r2SCAN+rVV10 gives a tetragonal KNbO₃(001) thin film (space group P4mm) with platinum (001) top and bottom electrodes shorted together (16 cation planes thick, ending in NbO2 below and KO above, fcc Pt strained to fit the film, abrupt single-domain model, polarized toward the top interface, planes counted from the interface that the polarization points away from) (remark: not checked against measurements) a DOS at the Fermi level in cation layer 13 of 0.0039 per eV per cation, a DOS at the Fermi level in cation layer 14 of 0.00011 per eV per cation, a DOS at the Fermi level in cation layer 15 of 0.046 per eV per cation and a DOS at the Fermi level in cation layer 16 of 0.019 per eV per cation.
r2SCAN+rVV10 gives FE PbZr₀.₅Ti₀.₅O₃ (tetragonal, P4mm, (001) orientation) contacted on both sides by TiN(001) electrodes shorted together (16 cation planes thick, ending in (Zr,Ti)O2 below and PbO above, ordered alloy, rock-salt TiN strained to fit the film, abrupt single-domain model, polarized toward the top interface, planes counted from the interface that the polarization points away from) (remark: not checked against measurements; the electrode is strained by up to 5.5%) a DOS at the Fermi level in cation layer 13 of 0.0028 per eV per cation, a DOS at the Fermi level in cation layer 14 of 0.036 per eV per cation, a DOS at the Fermi level in cation layer 15 of 0.049 per eV per cation and a DOS at the Fermi level in cation layer 16 of 0.70 per eV per cation.